Cu(iPr-amd) adsorbed on Al/Cu-terminated η2-CuAl(001) (axes b < c < a), iPr-amd: N,N'-diisopropylacetamidinate by rev-vdW-DF2 (remark: this method missed its lab check on binding energies) → ΔG_ads (harmonic approximation, 200 °C, 10 Pa) -2.69 eV, ΔG_ads (harmonic approximation, 300 °C, 10 Pa) -2.37 eV, ΔG_ads (harmonic approximation, 400 °C, 10 Pa) -2.06 eV